* MnKCsF₂Cl₄ (I-4m2, No. 119): DFT (r2SCAN) (remark: doubtful: the cell and its end members may not have kept one structure) formation energy referenced to the I4/mmm phases of Cs₂MnF₂Cl₄ and K₂MnF₂Cl₄ 14.52 meV atom⁻¹